First-principles data

When Sc on Hf's site next to Si on Hf's site in HfO2 [Pca21] (charge 0, spin 1/2, about C1 symmetry, nucleus: Si with 6 O at 1.77 to 1.87 Å, part of the defect, 1.77 Å from the atom with the most spin) is calculated with r2SCAN on HSE06 geometries (remark: a lower, rearranged state exists; the electron may be partly the host's own; the isotropic part lacks core polarization), the Si-29 contact hyperfine constant is 31.4 MHz and the A_dip(²⁹Si) (A∥ = A_iso + 2A_dip) is -0.47 MHz.
We ran PBEsol on HSE06 geometries on Cu at an interstitial site (Cu_{i}) in Si (charge 0, spin 1/2, about Td symmetry, nucleus: Si with 4 Si at 2.36 to 2.39 Å and 1 Cu at 2.42 Å, 2.42 Å from the atom with the most spin, mean of 4 alike) (remark: probably depends on the cell's size; the isotropic part lacks core polarization) and found that its Si-29 contact hyperfine constant is -27.3 MHz and its A_dip(²⁹Si) (A∥ = A_iso + 2A_dip) is 0.07 MHz.
When a Fe dopant on a Si site (Fe_{Si}) in 3C-SiC (3C polytype, charge 0, spin 2, about C3v symmetry, nucleus: Si with 4 C at 1.86 to 1.89 Å, 3.09 Å from the atom with the most spin, mean of 6 alike) is calculated with PBEsol on HSE06 geometries (remark: may be spin-contaminated; the isotropic part lacks core polarization), the Si-29 contact hyperfine constant is -6.51 MHz and the A_dip(²⁹Si) (A∥ = A_iso + 2A_dip) is -0.82 MHz.
We ran DD-PBE0 on HSE06 geometries on a S dopant on an O site neighboring a Si vacancy defect (S_{O}–Vac_{Si}) in α-quartz SiO2 [P3_221] (charge +1, spin 1/2, about C1 symmetry, nucleus: Si with 4 O at 1.59 to 1.64 Å, 2.99 Å from the atom with the most spin) (remark: this charge is never the stable one; the isotropic part lacks core polarization) and found that its Si-29 contact hyperfine constant is 17.8 MHz and its A_dip(²⁹Si) (A∥ = A_iso + 2A_dip) is -1.49 MHz.
When a Re dopant on a Si site (Re_{Si}) in β-Si3N4 (charge +2, spin 1/2, about Cs symmetry, nucleus: Si with 4 N at 1.70 to 1.78 Å, 3.03 Å from the atom with the most spin, mean of 2 alike) is calculated with r2SCAN on HSE06 geometries (remark: the isotropic part lacks core polarization), the Si-29 contact hyperfine constant is -26.1 MHz and the A_dip(²⁹Si) (A∥ = A_iso + 2A_dip) is -2.62 MHz.
We ran DD-PBE0 on HSE06 geometries on a Ga dopant on a Si site neighboring a Si vacancy defect (Ga_{Si}–Vac_{Si}) in zinc-blende Si0.5Ge0.5 (an ordered alloy, charge 0, spin 1/2, about C1 symmetry, nucleus: Si with 4 Ge at 2.39 to 2.42 Å, 6.0 Å from the atom with the most spin) (remark: the isotropic part lacks core polarization) and found that its Si-29 contact hyperfine constant is -11.7 MHz and its A_dip(²⁹Si) (A∥ = A_iso + 2A_dip) is -3.50 MHz.
We ran PBEsol on HSE06 geometries on Al on Si's site next to N on O's site in HfSiO4 [I41/amd] (charge +3, spin 1/2, about C1 symmetry, nucleus: Si with 4 O at 1.62 to 1.64 Å, 3.02 Å from the atom with the most spin) (remark: the isotropic part lacks core polarization) and found that its Si-29 contact hyperfine constant is -0.05 MHz and its A_dip(²⁹Si) (A∥ = A_iso + 2A_dip) is -0.47 MHz.
When Ga on Al's site next to Si on Al's site in alpha-Al2O3 [R-3c] (charge 0, spin 1/2, about C3 symmetry, nucleus: Si with 6 O at 1.81 to 1.82 Å, part of the defect, 2.9 Å from the atom with the most spin) is calculated with DD-PBE0 on HSE06 geometries (remark: this charge is never the stable one; the isotropic part lacks core polarization), the Si-29 contact hyperfine constant is 3.50 MHz and the A_dip(²⁹Si) (A∥ = A_iso + 2A_dip) is -0.48 MHz.
We ran DD-PBE0 on HSE06 geometries on Mn on Si's site in Si2N2O [Cmc21] (charge +1, spin 1, about C1 symmetry, nucleus: Si with 1 O at 1.61 Å and 3 N at 1.71 to 1.76 Å, 3.0 Å from the atom with the most spin, mean of 2 alike) (remark: the isotropic part lacks core polarization) and found that its Si-29 contact hyperfine constant is -7.05 MHz and its A_dip(²⁹Si) (A∥ = A_iso + 2A_dip) is -1.03 MHz.
We ran DFT-HSE06 on a Si dopant on a Hf site neighboring a Ta dopant on a Hf site (Si_{Hf}–Ta_{Hf}) in ordered Hf0.5Zr0.5O2 [Pc] (polar orthorhombic phase, Hf and Zr in alternate (001) planes, charge 0, spin 1/2, about C1 symmetry, nucleus: Si with 4 O at 1.64 to 1.69 Å, part of the defect, 4.16 Å from the atom with the most spin) (remark: this charge is never the stable one; the isotropic part lacks core polarization) and found that its Si-29 contact hyperfine constant is -0.04 MHz and its A_dip(²⁹Si) (A∥ = A_iso + 2A_dip) is -0.20 MHz.